Simulation summary

CCSD(T)//ωB97X-D3(BJ) predicts that gaseous MoCl2I (name: dichloroiodomolybdenum) (remark: not checked against measurements; probably a little low, as the bonds to iodine come out too short) has an electron affinity (vertical) of 2.01 eV and a vertical detachment energy of the anion of 3.11 eV.
B2GP-PLYP-D3(BJ)//ωB97X-D3(BJ) predicts that gaseous SnI3 (name: tin triiodide) (remark: not checked against measurements; probably a little low, as the bonds to iodine come out too short) has an electron affinity (vertical) of 3.13 eV and a vertical detachment energy of the anion of 4.02 eV.